Compound  Space group  System  Theory  Remark  Result
Y₈Pt₈O₂₇  Cm, #8  -  Boltzmann equation in r²SCAN  -  average frequency-normalised phonon linewidth at room temperature (Boltzmann transport, r2SCAN) 1.38 %
Rb₂MgGeTe₄  C2/c, #15  temperature: 300  Boltzmann equation in r²SCAN+rVV10  -  average frequency-normalised phonon linewidth at room temperature (Boltzmann transport, r2SCAN) 8.46 %
VO  P6₃/mmc, #194  temperature: 300  Boltzmann equation in r²SCAN  -  average frequency-normalised phonon linewidth at room temperature (Boltzmann transport, r2SCAN) 0.75 %; Wigner coherence term as a fraction of the total lattice thermal conductivity at room temperature (r2SCAN, Boltzmann transport) 0.22 %
BaAg₂SnSe₄  I222, #23  temperature: 300  Boltzmann equation in r²SCAN  -  average frequency-normalised phonon linewidth at room temperature (Boltzmann transport, r2SCAN) 9.04 %
CrSiS₃  R3̄, #148  temperature: 300  Boltzmann equation in r²SCAN+rVV10  -  average frequency-normalised phonon linewidth at room temperature (Boltzmann transport, r2SCAN) 0.39 %; Wigner coherence term as a fraction of the total lattice thermal conductivity at room temperature (r2SCAN, Boltzmann transport) 0.49 %
Mn₃VS₄  Pm3̄m, #221  temperature: 300, grain: 20  Boltzmann equation in r²SCAN+rVV10  -  average frequency-normalised phonon linewidth at room temperature (Boltzmann transport, r2SCAN) 2.82 %; Wigner coherence term as a fraction of the total lattice thermal conductivity at room temperature (r2SCAN, Boltzmann transport) 2.79 %
Cs₄HgGa₂SiTe₈  Cc, #9  temperature: 300  Boltzmann equation in r²SCAN  -  average frequency-normalised phonon linewidth at room temperature (Boltzmann transport, r2SCAN) 9.29 %
Ag2GeTe2Se  Cmc21  temperature: 300  Boltzmann equation in r²SCAN+rVV10  -  average frequency-normalised phonon linewidth at room temperature (Boltzmann transport, r2SCAN) 9.42 %
Be₃CoS₄  I4̄2m, #121  temperature: 300  Boltzmann equation in r²SCAN  -  average frequency-normalised phonon linewidth at room temperature (Boltzmann transport, r2SCAN) 0.37 %; Wigner coherence term as a fraction of the total lattice thermal conductivity at room temperature (r2SCAN, Boltzmann transport) 0.31 %
AgZnAuSiTe₄  I4̄, #82  temperature: 300  Boltzmann equation in r²SCAN  -  average frequency-normalised phonon linewidth at room temperature (Boltzmann transport, r2SCAN) 8.83 %
Cs₂MgSnCl₆  Fm3̄m, #225  temperature: 300  Boltzmann equation in r²SCAN  -  average frequency-normalised phonon linewidth at room temperature (Boltzmann transport, r2SCAN) 22.34 %
SrGd₂ThAs₄  P2/c, #13  temperature: 300  Boltzmann equation in r²SCAN+rVV10  -  average frequency-normalised phonon linewidth at room temperature (Boltzmann transport, r2SCAN) 0.54 %; Wigner coherence term as a fraction of the total lattice thermal conductivity at room temperature (r2SCAN, Boltzmann transport) 2.51 %
Ni5Al6O14  C2/m  temperature: 300  Boltzmann equation in r²SCAN  -  average frequency-normalised phonon linewidth at room temperature (Boltzmann transport, r2SCAN) 1.12 %; Wigner coherence term as a fraction of the total lattice thermal conductivity at room temperature (r2SCAN, Boltzmann transport) 4.15 %
Cd₄SeS₃  Pm3̄m, #221  -  Boltzmann equation in r²SCAN  -  average frequency-normalised phonon linewidth at room temperature (Boltzmann transport, r2SCAN) 14.85 %
CdTe₃  Cc, #9  temperature: 300  Boltzmann equation in r²SCAN+rVV10  -  average frequency-normalised phonon linewidth at room temperature (Boltzmann transport, r2SCAN) 8.66 %
L21 Ru₂TiGe  -  temperature: 300  Boltzmann equation in r²SCAN+rVV10  -  average frequency-normalised phonon linewidth at room temperature (Boltzmann transport, r2SCAN) 0.27 %; Wigner coherence term as a fraction of the total lattice thermal conductivity at room temperature (r2SCAN, Boltzmann transport) 0.47 %
Li₂BeCl₄  Pnma, #62  temperature: 300  Boltzmann equation in r²SCAN  -  average frequency-normalised phonon linewidth at room temperature (Boltzmann transport, r2SCAN) 13.10 %
Mg₃VS₄  I4/mmm, #139  temperature: 300  Boltzmann equation in r²SCAN+rVV10  -  average frequency-normalised phonon linewidth at room temperature (Boltzmann transport, r2SCAN) 1.00 %; Wigner coherence term as a fraction of the total lattice thermal conductivity at room temperature (r2SCAN, Boltzmann transport) 2.29 %
W₇MoTe₁₆  Pm, #6  -  Boltzmann equation in r²SCAN+rVV10  relaxed again to an a axis 9% shorter than its try's  average frequency-normalised phonon linewidth at room temperature (Boltzmann transport, r2SCAN) 0.70 %
Zn₄B₆O₁₃  I4̄3m, #217  temperature: 300  Boltzmann equation in r²SCAN  -  average frequency-normalised phonon linewidth at room temperature (Boltzmann transport, r2SCAN) 0.99 %
molybdenite (MoS₂)  P6₃/mmc, #194  temperature: 300  Boltzmann equation in r²SCAN+rVV10  -  average frequency-normalised phonon linewidth at room temperature (Boltzmann transport, r2SCAN) 0.20 %; Wigner coherence term as a fraction of the total lattice thermal conductivity at room temperature (r2SCAN, Boltzmann transport) 0.00 %
RbBaSb  F4̄3m, #216  -  Boltzmann equation in r²SCAN  -  average frequency-normalised phonon linewidth at room temperature (Boltzmann transport, r2SCAN) 36.40 %
SnAs₂  Pbam, #55  temperature: 300  Boltzmann equation in r²SCAN+rVV10  -  average frequency-normalised phonon linewidth at room temperature (Boltzmann transport, r2SCAN) 0.57 %; Wigner coherence term as a fraction of the total lattice thermal conductivity at room temperature (r2SCAN, Boltzmann transport) 0.98 %
MnGeN₂  I4̄2d, #122  temperature: 300  Boltzmann equation in r²SCAN  -  average frequency-normalised phonon linewidth at room temperature (Boltzmann transport, r2SCAN) 0.65 %; Wigner coherence term as a fraction of the total lattice thermal conductivity at room temperature (r2SCAN, Boltzmann transport) 0.40 %